Calculated properties

## FePO4 (#20)
r²SCAN+U results
formation energy: -2.17 eV per atom
measured: FePO4 (heterosite, Pnma): formation enthalpy -299.6 kcal/mol